Calculated properties

DFT (r2SCAN) predicts that YCrB<sub>4</sub> (space group Pbam) has a density of 5.18 g/cm³, an energy above competing phases of -113 meV/atom, a cohesive energy of 6.10 eV/atom and a states at Fermi level of 0.04 per eV per atom. Experiment gives it a density of 5.14 g/cm³ (YCrB4 type).
DFT (r2SCAN) gives La2Pd6B (space group R-3m) a density of 9.79 g/cm³, an energy above competing phases of 10 meV/atom, a cohesive energy of 5.06 eV/atom and a states at Fermi level of 0.26 per eV per atom.
DFT (r2SCAN) predicts that Pu<sub>2</sub>Ni<sub>2</sub>Sn (space group P4/mbm) has a density of 12.13 g/cm³, an energy above competing phases of 33 meV/atom, a cohesive energy of 4.21 eV/atom and a states at Fermi level of 1.31 per eV per atom.
DFT (r2SCAN) predicts that ScPt<sub>2</sub>In<sub>2</sub> (space group P-3m1) has a density of 11.02 g/cm³, an energy above competing phases of -15 meV/atom, a cohesive energy of 4.95 eV/atom and a states at Fermi level of 0.27 per eV per atom.
DFT (r2SCAN) predicts that Cu<sub>2</sub>AlBS<sub>4</sub> (space group I-4) has a density of 3.77 g/cm³, an energy above competing phases of 12 meV/atom and a cohesive energy of 4.37 eV/atom.
r2SCAN+rVV10 predicts that Ag<sub>2</sub>GeTe<sub>2</sub>Se (space group Imm2) has a density of 5.99 g/cm³, an energy above competing phases of 58 meV/atom, a cohesive energy of 3.09 eV/atom and a states at Fermi level of 0.20 per eV per atom.
DFT (r2SCAN) gives ZnNiAl<sub>4</sub>O<sub>8</sub> (space group R3m) a density of 4.56 g/cm³, an energy above competing phases of 33 meV/atom and a cohesive energy of 5.85 eV/atom.
r2SCAN+rVV10 gives Cu8Sn (space group I4/mmm) a density of 9.32 g/cm³, an energy above competing phases of 34 meV/atom, a cohesive energy of 4.03 eV/atom and a states at Fermi level of 0.29 per eV per atom.
hybrid DFT (HSE06) gives NiV<sub>11</sub>O<sub>18</sub> (space group P1) a density of 5.01 g/cm³ and an energy above competing phases of 19 meV/atom.
DFT (r2SCAN) predicts that NbFeAl (space group Cmcm) has a density of 6.68 g/cm³, an energy above competing phases of 6 meV/atom, a cohesive energy of 5.20 eV/atom and a states at Fermi level of 0.89 per eV per atom.
r2SCAN+rVV10 predicts that Ba<sub>2</sub>TmInSe<sub>5</sub> (space group Cmc2<sub>1</sub>) has a density of 5.99 g/cm³ and an energy above competing phases of -6 meV/atom.
DFT (r2SCAN) gives CuHg<sub>2</sub>GaS<sub>4</sub> (space group I-4) a density of 6.26 g/cm³, an energy above competing phases of 17 meV/atom and a cohesive energy of 2.89 eV/atom.